Task: estimate the MACE-MPA-0+D3(BJ) (machine-learned potential) result for copper manganese indium telluride (CuMn2InTe4) (I-42m).
Answer: G_VRH 13.57 GPa, Hill Young's modulus EH 36.84 GPa, ν (Hill average) 0.357, polycrystalline longitudinal elastic wave velocity vl 3.348 km s⁻¹, polycrystalline transverse sound velocity 1.577 km s⁻¹ and elastic-constant Debye temperature TD 169.3 K

Q: What does PET-OMat-S (machine-learned potential) give for the Ti-Cu compound TiCu3 (P4/mmm)?
A: The G_VRH is 31.03 GPa, the Hill Young's modulus EH is 85.88 GPa, the max. Γ phonon freq. (computed cell) is 219.3 cm^-1 and the ν (Hill average) is 0.384.

Q: What does r2SCAN give for ZnHg2TeSSe (P21)?
A: The G_VRH is 18.01 GPa, the Hill Young's modulus EH is 48.50 GPa, the ν (Hill average) is 0.346, the polycrystalline longitudinal elastic wave velocity vl is 3.294 km s⁻¹ and the polycrystalline transverse sound velocity is 1.597 km s⁻¹.

Q: What does MACE-MPA-0 (machine-learned potential) give for CsPS2 (R-3m)?
A: The G_VRH is 25.89 GPa, the Hill Young's modulus EH is 63.01 GPa, the elastic constant C11 is 78.82 GPa, the elastic constant C12 is 18.67 GPa, the elastic constant C13 is 16.20 GPa and the elastic constant C33 is 74.15 GPa.

Q: What does MACE-MPA-0 (machine-learned potential) give for ordered Ti0.5Zr1.5Ga (Fmm2)?
A: The G_VRH is 30.94 GPa, the Hill Young's modulus EH is 83.10 GPa, the ν (Hill average) is 0.343, the polycrystalline longitudinal elastic wave velocity vl is 4.447 km s⁻¹, the polycrystalline transverse sound velocity is 2.173 km s⁻¹ and the elastic-constant Debye temperature TD is 270.1 K.

Q: What does PBEsol give for Na2ThPbSeS3 (Pm)?
A: The G_VRH is 21.98 GPa, the Hill Young's modulus EH is 55.51 GPa, the ν (Hill average) is 0.262, the polycrystalline longitudinal elastic wave velocity vl is 3.541 km s⁻¹ and the polycrystalline transverse sound velocity is 2.010 km s⁻¹.

Q: What does PBEsol give for Cd2Hg4STe5 (P3m1)?
A: The G_VRH is 13.76 GPa, the Hill Young's modulus EH is 37.31 GPa, the elastic constant C11 is 65.39 GPa, the elastic constant C12 is 33.57 GPa, the elastic constant C13 is 29.49 GPa and the elastic constant C33 is 72.36 GPa.

Task: estimate the PET-MAD-S 1.6 (machine-learned potential) result for tantalum niobium tungsten carbide (TaNbWC2) (P2/m).
Answer: G_VRH 136.1 GPa, Hill Young's modulus EH 348.4 GPa, max. Γ phonon freq. (computed cell) 653.2 cm^-1, energy of mixing ΔE_mix (reference states: TaNb2C2 and TaW2C2, both in space group R-3m) -7.597 meV atom⁻¹, ν (Hill average) 0.280 and polycrystalline longitudinal elastic wave velocity vl 5.867 km s⁻¹

Task: estimate the PBEsol result for Ba3Br5Cl (Amm2).
Answer: G_VRH 10.69 GPa, Hill Young's modulus EH 28.91 GPa, max. Γ phonon freq. (computed cell) 145.1 cm^-1, energy of mixing ΔE_mix (reference states: BaBr2 and BaCl2, both in space group P-62m) 20.31 meV atom⁻¹, ν (Hill average) 0.352 and polycrystalline longitudinal elastic wave velocity vl 3.095 km s⁻¹

Q: What does SevenNet-l3i5 (machine-learned potential) give for titanium yttrium sulfide (Ti2YS) (R3m)?
A: The G_VRH is 20.25 GPa, the Hill Young's modulus EH is 55.14 GPa, the elastic constant C11 is 101.0 GPa, the elastic constant C12 is 61.37 GPa, the elastic constant C13 is 44.37 GPa and the elastic constant C33 is 96.57 GPa.

Task: estimate the MACE-MPA-0 (machine-learned potential) result for Al2In2PAsSb2 (Cm).
Answer: G_VRH 23.08 GPa, Hill Young's modulus EH 60.37 GPa, max. Γ phonon freq. (computed cell) 335.0 cm^-1, energy of mixing ΔE_mix (reference states: In4PAsSb2 and Al4PAsSb2, both in space group Cm) 13.68 meV atom⁻¹, ν (Hill average) 0.308 and Vickers hardness (empirical model) 3.485 GPa

Q: What does MACE-MPA-0 (machine-learned potential) give for BaPdN (P42/mmc)?
A: The G_VRH is 26.86 GPa, the Hill Young's modulus EH is 70.34 GPa, the elastic constant C11 is 130.1 GPa, the elastic constant C12 is 44.33 GPa, the elastic constant C13 is 32.29 GPa and the elastic constant C33 is 88.03 GPa.

Q: What does PBEsol give for CuSiAsS (R3m)?
A: The G_VRH is 42.27 GPa, the Hill Young's modulus EH is 109.1 GPa, the elastic constant C11 is 153.6 GPa, the elastic constant C12 is 64.35 GPa, the elastic constant C13 is 44.78 GPa and the elastic constant C33 is 167.6 GPa.

Task: estimate the PET-OMAD-S (machine-learned potential) result for MoAs2 (C2/m) (at 20 GPa).
Answer: G_VRH 116.9 GPa, Hill Young's modulus EH 302.1 GPa, ν (Hill average) 0.292, polycrystalline longitudinal elastic wave velocity vl 6.585 km s⁻¹, polycrystalline transverse sound velocity 3.572 km s⁻¹ and elastic-constant Debye temperature TD 482.8 K

Q: What does MACE-MPA-0 (machine-learned potential) give for the Y-Ag-Ga compound Y2AgGa (P4/mmm)?
A: The G_VRH is 30.35 GPa, the Hill Young's modulus EH is 79.08 GPa, the elastic constant C11 is 100.8 GPa, the elastic constant C12 is 49.42 GPa, the elastic constant C13 is 53.94 GPa and the elastic constant C33 is 86.25 GPa.

Q: What does PET-OMAD-S (machine-learned potential) give for AlB2N2P (I-4m2)?
A: The G_VRH is 161.8 GPa, the Hill Young's modulus EH is 384.5 GPa, the elastic constant C11 is 433.4 GPa, the elastic constant C12 is 37.64 GPa, the elastic constant C13 is 129.3 GPa and the elastic constant C33 is 393.6 GPa.

Task: estimate the PET-OMAD-S (machine-learned potential) result for ZrHf3CN3 (Amm2).
Answer: G_VRH 158.6 GPa, Hill Young's modulus EH 392.6 GPa, ν (Hill average) 0.238, polycrystalline longitudinal elastic wave velocity vl 6.176 km s⁻¹, polycrystalline transverse sound velocity 3.621 km s⁻¹ and elastic-constant Debye temperature TD 526.7 K

Q: What does PET-OMat-S (machine-learned potential) give for tantalum zirconium molybdenum carbide (Ta2ZrMoC4) (Pmmm)?
A: The G_VRH is 175.3 GPa, the Hill Young's modulus EH is 437.9 GPa, the ν (Hill average) is 0.249, the polycrystalline longitudinal elastic wave velocity vl is 6.952 km s⁻¹, the polycrystalline transverse sound velocity is 4.018 km s⁻¹ and the elastic-constant Debye temperature TD is 589.8 K.

Task: estimate the PET-OMAD-S (machine-learned potential) result for the La-Ir-Al compound LaIrAl5 (P4/mmm).
Answer: G_VRH 62.38 GPa, Hill Young's modulus EH 153.7 GPa, elastic constant C11 185.3 GPa, elastic constant C12 43.10 GPa, elastic constant C13 52.21 GPa and elastic constant C33 196.9 GPa

Q: What does PBEsol give for magnesium tin phosphide (MgSnP2) (I-42d)?
A: The G_VRH is 25.90 GPa, the Hill Young's modulus EH is 68.03 GPa, the elastic constant C11 is 83.43 GPa, the elastic constant C12 is 48.60 GPa, the elastic constant C13 is 50.64 GPa and the elastic constant C33 is 80.17 GPa.

Q: What does PBEsol give for SrCaNI (P-6m2)?
A: The G_VRH is 30.82 GPa, the Hill Young's modulus EH is 76.96 GPa, the elastic constant C11 is 99.05 GPa, the elastic constant C12 is 35.35 GPa and the elastic constant C13 is 24.76 GPa.

Q: What does SevenNet-l3i5 (machine-learned potential) give for Ti4S5O (C2)?
A: The G_VRH is 49.23 GPa, the Hill Young's modulus EH is 121.3 GPa, the max. Γ phonon freq. (computed cell) is 422.5 cm^-1, the ν (Hill average) is 0.232, the polycrystalline longitudinal elastic wave velocity vl is 6.189 km s⁻¹ and the polycrystalline transverse sound velocity is 3.655 km s⁻¹.

Task: estimate the MACE-MPA-0 (machine-learned potential) result for the Ni-Au-Ag compound NiAu2Ag (Cm).
Answer: G_VRH 32.53 GPa, Hill Young's modulus EH 89.65 GPa, max. Γ phonon freq. (computed cell) 177.7 cm^-1, energy of mixing ΔE_mix (reference states: Au3Ag and Ni3Ag, both in space group Pmm2) 48.88 meV atom⁻¹, ν (Hill average) 0.378 and polycrystalline longitudinal elastic wave velocity vl 3.412 km s⁻¹

Task: estimate the PET-OMat-S (machine-learned potential) result for the Mn-Ni compound MnNi2 (Fd-3m) (remark: not the ground state).
Answer: G_VRH 71.08 GPa, Hill Young's modulus EH 182.1 GPa, elastic constant C11 207.1 GPa, elastic constant C12 104.3 GPa, elastic constant C44 88.36 GPa and ν (Hill average) 0.281

Task: estimate the PET-OMAD-S (machine-learned potential) result for Ca2CN2I2 (C2/m).
Answer: G_VRH 11.43 GPa, Hill Young's modulus EH 28.60 GPa, ν (Hill average) 0.251, polycrystalline longitudinal elastic wave velocity vl 3.096 km s⁻¹, polycrystalline transverse sound velocity 1.786 km s⁻¹ and elastic-constant Debye temperature TD 202.6 K

Task: estimate the MACE-MPA-0 (machine-learned potential) result for Sn2Ge4Si3C3 (P1).
Answer: G_VRH 32.11 GPa, Hill Young's modulus EH 86.56 GPa, max. Γ phonon freq. (computed cell) 516.8 cm^-1, energy of mixing ΔE_mix (reference states: Ge2SiC and Sn2SiC, both in space group R3m) 6.889 meV atom⁻¹, ν (Hill average) 0.348 and Vickers hardness (empirical model) 4.849 GPa

Task: estimate the PET-MAD-S 1.6 (machine-learned potential) result for YSc3Hf4Ag4 (Cm).
Answer: G_VRH 29.64 GPa, Hill Young's modulus EH 79.01 GPa, max. Γ phonon freq. (computed cell) 218.8 cm^-1, energy of mixing ΔE_mix (reference states: ScHfAg and YHfAg, both in space group Cmcm) 8.015 meV atom⁻¹, ν (Hill average) 0.333 and polycrystalline longitudinal elastic wave velocity vl 3.650 km s⁻¹

Task: estimate the PET-OMAD-S (machine-learned potential) result for cesium lithium sulfide (CsLiS) (P63/mmc).
Answer: G_VRH 11.85 GPa, Hill Young's modulus EH 30.44 GPa, elastic constant C11 33.99 GPa, elastic constant C12 19.61 GPa, elastic constant C13 14.01 GPa and elastic constant C33 49.79 GPa

Task: estimate the PET-OMat-S (machine-learned potential) result for scandium lutetium aluminum oxide (Sc2LuAlO6) (R-3).
Answer: G_VRH 84.28 GPa, Hill Young's modulus EH 212.7 GPa, elastic constant C11 337.1 GPa, elastic constant C12 124.2 GPa, elastic constant C13 59.56 GPa and elastic constant C33 224.6 GPa

Q: What does PBEsol give for In6ZnGeN8 (P-42m)?
A: The G_VRH is 58.39 GPa, the Hill Young's modulus EH is 154.1 GPa, the elastic constant C11 is 188.0 GPa, the elastic constant C12 is 120.7 GPa, the elastic constant C13 is 119.8 GPa and the elastic constant C33 is 184.0 GPa.

Q: What does PET-MAD-S 1.6 (machine-learned potential) give for hafnium tantalum carbide (Hf3TaC4) (P4/mmm)?
A: The G_VRH is 168.2 GPa, the Hill Young's modulus EH is 405.3 GPa, the elastic constant C11 is 444.3 GPa, the elastic constant C12 is 167.2 GPa, the elastic constant C13 is 75.39 GPa and the elastic constant C33 is 537.5 GPa.

Task: estimate the SevenNet-0 (machine-learned potential) result for the Ni-Pt-Sn compound NiPtSn2 (P-3m1).
Answer: G_VRH 21.02 GPa, Hill Young's modulus EH 59.47 GPa, elastic constant C11 129.1 GPa, elastic constant C12 107.7 GPa, elastic constant C13 101.7 GPa and elastic constant C33 173.3 GPa